Computed values

CCSD(T)//ωB97X-D3(BJ) predicts that the gas-phase dissociative ionization e⁻ + RuMeCl3 → RuCl3⁺ + CH3 + 2 e⁻ (remark: not checked against measurements; some of this molecule's thresholds have a large triples correction; a ground state's spin is unsure) has a thermochemical threshold energy at 0 K of 11.57 eV. r2SCAN-D4//ωB97X-D3(BJ) predicts that the gas-phase dissociative ionization e⁻ + Mo(NtBu)2Cl2 → Mo(NtBu)Cl2 + NtBu⁺ (rearranged) + 2 e⁻ (remark: not checked against measurements; the double hybrid and the other functionals disagree) has a thermochemical threshold energy at 0 K of 10.37 eV. CCSD(T)//ωB97X-D3(BJ) gives the gas-phase dissociative ionization e⁻ + GeH2(vinyl) → GeH2⁺ (as loosely held pieces) + C2H3 + 2 e⁻ (remark: not checked against measurements) a thermochemical threshold energy at 0 K of 11.44 eV. PBE0-D3(BJ)//ωB97X-D3(BJ) gives the gas-phase dissociative ionization e⁻ + GeMe(OH)3 → Ge(OH)3 + CH3⁺ + 2 e⁻ (remark: not checked against measurements) a thermochemical threshold energy at 0 K of 13.37 eV. PBE0-D3(BJ)//ωB97X-D3(BJ) gives the gas-phase dissociative ionization e⁻ + CrCp2 → CrCp⁺ + Cp + 2 e⁻ (remark: not checked against measurements) a thermochemical threshold energy at 0 K of 9.96 eV. B2GP-PLYP-D3(BJ)//ωB97X-D3(BJ) gives the gas-phase dissociative ionization e⁻ + TiCl4(NCMe) → TiCl3(NCMe) + Cl⁺ + 2 e⁻ (NCMe: acetonitrile) (remark: not checked against measurements) a thermochemical threshold energy at 0 K of 16.20 eV. ωB97M-V//ωB97X-D3(BJ) gives the gas-phase dissociative ionization e⁻ + CH3CO → CH2=C=O⁺ + H + 2 e⁻ (parent molecule: acetyl radical) (remark: not checked against measurements) a thermochemical threshold energy at 0 K of 11.30 eV. ωB97M-V//ωB97X-D3(BJ) predicts that the gas-phase dissociative electron attachment e⁻ + GaMe(dmae) → GaMe + dmae⁻ (dmae: 2-dimethylaminoethoxo) (remark: not checked against measurements) has a thermochemical threshold energy at 0 K of 1.02 eV. CCSD(T)//ωB97X-D3(BJ) predicts that the ionizing electron–Ni(CO)2(PH3) collision producing Ni(CO)2 + PH3⁺ + 2e in the gas phase (remark: not checked against measurements; some of this molecule's thresholds have a large triples correction) has a thermochemical threshold energy at 0 K of 11.03 eV. B2GP-PLYP-D3(BJ)//ωB97X-D3(BJ) gives the gas-phase ion-pair formation e⁻ + SiF3I → SiF2I⁺ + F⁻ + e⁻ (remark: not checked against measurements) a thermochemical threshold energy at 0 K of 11.39 eV. CCSD(T)//ωB97X-D3(BJ) gives the gas-phase dissociative electron attachment e⁻ + Ni(CO)(CNMe) → Ni(CNMe)⁻ + CO (CNMe: methyl isocyanide) (remark: not checked against measurements; some of this molecule's thresholds have a large triples correction) a thermochemical threshold energy at 0 K of 2.23 eV. CCSD(T)//ωB97X-D3(BJ) predicts that the gas-phase dissociative ionization e⁻ + InMe(SH) → InMe⁺ + SH + 2 e⁻ (remark: not checked against measurements) has a thermochemical threshold energy at 0 K of 9.18 eV. ωB97M-V//ωB97X-D3(BJ) gives dissociative electron capture by gaseous TiCl3(OAc) to form the TiCl3⁻ anion and neutral OAc (remark: not checked against measurements) a thermochemical threshold energy at 0 K of 1.72 eV. B2GP-PLYP-D3(BJ)//ωB97X-D3(BJ) predicts that the gas-phase dissociative electron attachment e⁻ + n-C5H12 → CH3CHCH2CH2CH3 + H⁻ (parent molecule: pentane) (remark: not checked against measurements) has a thermochemical threshold energy at 0 K of 3.58 eV. ωB97M-V//ωB97X-D3(BJ) predicts that the ionizing electron–BCl3(PH3) collision producing BCl3 + PH3⁺ + 2e in the gas phase (remark: not checked against measurements) has a thermochemical threshold energy at 0 K of 10.01 eV. ωB97M-V//ωB97X-D3(BJ) gives the gas-phase ion-pair dissociation e⁻ + ScCl2I → ScClI⁺ + Cl⁻ + e⁻ (remark: not checked against measurements) a thermochemical threshold energy at 0 K of 8.59 eV. CCSD(T)//ωB97X-D3(BJ) gives the appearance of O⁺ from gaseous YO(OH) under electron impact (co-products: Y(OH) + 2 e⁻) (remark: not checked against measurements) a thermochemical threshold energy at 0 K of 19.47 eV. ωB97M-V//ωB97X-D3(BJ) predicts that the gas-phase dissociative ionization e⁻ + AcOnBu → CH3C(O)OCH2 + nPr⁺ (rearranged) + 2 e⁻ (parent molecule: butyl acetate) (remark: a structure keeps a stray imaginary mode) has a thermochemical threshold energy at 0 K of 10.83 eV. ωB97M-V//ωB97X-D3(BJ) gives the gas-phase ion-pair formation e⁻ + TaCl5 → TaCl4⁺ + Cl⁻ + e⁻ (remark: not checked against measurements) a thermochemical threshold energy at 0 K of 7.19 eV. CCSD(T)//ωB97X-D3(BJ) gives the reaction WFCl3(g) + e⁻ → WCl3⁺(g) + F(g) + 2e⁻ (remark: not checked against measurements; a ground state's spin is unsure) a thermochemical threshold energy at 0 K of 13.26 eV. CCSD(T)//ωB97X-D3(BJ) gives the gas-phase ion-pair dissociation e⁻ + TaClBr3 → TaClBr2⁺ + Br⁻ + e⁻ (remark: not checked against measurements) a thermochemical threshold energy at 0 K of 7.79 eV. B2GP-PLYP-D3(BJ)//ωB97X-D3(BJ) predicts that the gas-phase ion-pair dissociation e⁻ + BH2(NCO) → BH(NCO)⁺ + H⁻ + e⁻ (remark: not checked against measurements) has a thermochemical threshold energy at 0 K of 10.71 eV. CCSD(T)//ωB97X-D3(BJ) predicts that the process e⁻ + SiH(NH2)3 → SiH(NH2)2 + NH2⁻ (dissociative attachment, gas phase) (remark: not checked against measurements) has a thermochemical threshold energy at 0 K of 4.03 eV. PBE0-D3(BJ)//ωB97X-D3(BJ) predicts that the appearance of Br⁺ from gaseous POBr2 under electron impact (co-products: POBr + 2 e⁻) (remark: not checked against measurements) has a thermochemical threshold energy at 0 K of 13.08 eV. r2SCAN-D4//ωB97X-D3(BJ) predicts that the gas-phase ion-pair dissociation e⁻ + BH(NH2)2 → B(NH2)2⁺ + H⁻ + e⁻ (remark: not checked against measurements) has a thermochemical threshold energy at 0 K of 9.60 eV. B2GP-PLYP-D3(BJ)//ωB97X-D3(BJ) predicts that the gas-phase dissociative ionization e⁻ + CF3OO → CF3⁺ + O2 + 2 e⁻ (parent molecule: trifluoromethylperoxyl radical) (remark: not checked against measurements) has a thermochemical threshold energy at 0 K of 10.51 eV. r2SCAN-D4//ωB97X-D3(BJ) predicts that the gas-phase dissociative electron attachment e⁻ + SnMe3(SiMe3) → SnMe3⁻ + SiMe3 (remark: not checked against measurements) has a thermochemical threshold energy at 0 K of 1.19 eV. r2SCAN-D4//ωB97X-D3(BJ) predicts that the gas-phase dissociative electron attachment e⁻ + BCl(OiPr) → BCl⁻ + OiPr (remark: not checked against measurements) has a thermochemical threshold energy at 0 K of 4.23 eV. r2SCAN-D4//ωB97X-D3(BJ) gives the process e⁻ + NbO(OH) → NbO + OH⁻ (dissociative attachment, gas phase) (remark: not checked against measurements) a thermochemical threshold energy at 0 K of 3.02 eV. B2GP-PLYP-D3(BJ)//ωB97X-D3(BJ) predicts that the gas-phase dissociative ionization e⁻ + MoMeF3 → MoMeF2⁺ + F + 2 e⁻ (remark: not checked against measurements) has a thermochemical threshold energy at 0 K of 13.51 eV. B2GP-PLYP-D3(BJ)//ωB97X-D3(BJ) gives the gas-phase dissociative ionization e⁻ + tBu-amd → (CH3)2CNC(CH3)NC(CH3)3 + CH3⁺ + 2 e⁻ (parent molecule: the neutral radical of the N,N'-di-tert-butylacetamidinato ligand) (remark: not checked against measurements) a thermochemical threshold energy at 0 K of 10.28 eV. CCSD(T)//ωB97X-D3(BJ) predicts that the gas-phase dissociative ionization e⁻ + V(OH)2 → V(OH) + OH⁺ + 2 e⁻ (remark: not checked against measurements) has a thermochemical threshold energy at 0 K of 18.34 eV.